DFT results

According to r²SCAN, SnIn2O5 (Cc, no. 9) (non-spin-polarized) has a formation energy per atom of -1.81 eV atom⁻¹.

At the PBEsol level, Th2FeN4 (I4/mmm, no. 139) shows a formation energy per atom of -1.25 eV atom⁻¹.

At the r²SCAN level, Ca2MgMn2O2N2 (I4/mmm) shows a formation energy per atom of -1.59 eV atom⁻¹.

At the r2SCAN+rVV10 level, Ca3S4 (P2/m) (no spin) shows a formation energy per atom of -2.01 eV atom⁻¹.

According to r²SCAN, Sc2CaSrO5 (P2_1/c, no. 14) has a formation energy per atom of -3.52 eV atom⁻¹.

At the r2SCAN+rVV10 level, NaGa4SnSb3 (P-43m) shows a formation energy per atom of -0.17 eV atom⁻¹.

At the r²SCAN level, Zr3Ta3Si2B (P-62m) shows a formation energy per atom of -0.66 eV atom⁻¹.

At the r²SCAN level, AgMoSi2 (P2_1, no. 4) shows a formation energy per atom of 0.10 eV atom⁻¹.

According to PBEsol, Rh2CoZr (P4/mmm, no. 123) has a formation energy per atom of -0.51 eV atom⁻¹.

According to r²SCAN, TiMoAl2 (Immm) has a formation energy per atom of -0.38 eV atom⁻¹.

According to r²SCAN, Mn3Si (Fm-3m) has a formation energy per atom of -0.20 eV atom⁻¹. Experiment gives it a formation enthalpy of -110.5 kJ/mol (cubic, 298 K).

According to r²SCAN, Fe8B15C (P1) has a formation energy per atom of -0.04 eV atom⁻¹.

At the r²SCAN level, FeBaTe3 (P1, no. 1) shows a formation energy per atom of -0.83 eV atom⁻¹.

According to r2SCAN+rVV10, ScAs3S6 (R-3m) has a formation energy per atom of -0.48 eV atom⁻¹.

According to r2SCAN+rVV10, CdCuSi3As5 (C222_1, no. 20) has a formation energy per atom of -0.10 eV atom⁻¹.

At the r2SCAN+U level, Ru2VO6 (P-421m) shows a formation energy per atom of -1.67 eV atom⁻¹.

At the r²SCAN level, RuNaO3 (R-3c, no. 167) shows a formation energy per atom of -1.37 eV atom⁻¹.

At the r2SCAN+rVV10 level, IrRuO5 (P2_1/c, no. 14) shows a formation energy per atom of -0.90 eV atom⁻¹.

At the r2SCAN+rVV10 level, Ni3CoScAs4 (Pm, no. 6) shows a formation energy per atom of -0.50 eV atom⁻¹.

According to r²SCAN, MnHf4Sb2 (I4/mcm, no. 140) has a formation energy per atom of -0.47 eV atom⁻¹.

At the r2SCAN+rVV10 level, Al6O10 (C2/m, no. 12) shows a formation energy per atom of -3.09 eV atom⁻¹.

At the r²SCAN level, silicon nitride (Pmn2_1, no. 31) shows a formation energy per atom of -1.15 eV atom⁻¹. Measurements on Si3N4 (phase not stated) find a formation enthalpy of -787.8 kJ/mol (298.15 K).

At the r²SCAN level, MoMg3N4 (C2/m, no. 12) shows a formation energy per atom of -0.84 eV atom⁻¹.

At the r2SCAN+rVV10 level, Zn2RuLa2Si3 (Amm2, no. 38) shows a formation energy per atom of -0.60 eV atom⁻¹.

According to r²SCAN, Fe3SnSi (P4/nmm) has a formation energy per atom of 0.00 eV atom⁻¹.

At the r2SCAN+rVV10 level, Bi2Sb3P3 (C2/m, no. 12) shows a formation energy per atom of 0.07 eV atom⁻¹.

According to r²SCAN, Ti3N (P4_2/mnm, no. 136) has a formation energy per atom of -1.09 eV atom⁻¹.

According to r2SCAN+rVV10, WZr2O7 (C2/m, no. 12) has a formation energy per atom of -3.05 eV atom⁻¹.

According to r2SCAN+rVV10, GeV3OS4 (P-1, no. 2) has a formation energy per atom of -1.26 eV atom⁻¹.

At the r²SCAN level, Co3FeLu4C4 (P4_2/mmc, no. 131) shows a formation energy per atom of -0.39 eV atom⁻¹.

According to r²SCAN, Ir5CaSi3 (P2_1/m, no. 11) has a formation energy per atom of -0.81 eV atom⁻¹.

At the r2SCAN+D4 level, tellurium (Pm-3m, no. 221) shows a formation energy per atom of 0.07 eV atom⁻¹. As measured, Te (amorphous) has a formation enthalpy of 2.7 kcal/mol (298 K, amorphous precipitate).